Q: What does r²SCAN+D4 give for NOF [P212121]?
A: The magnetic moment per atom is 0.0 μ_B/atom.

Q: What does GGA-PBE give for UCrB4 [P6/mmm]?
A: The magnetic moment per atom is 0.2 μ_B/atom.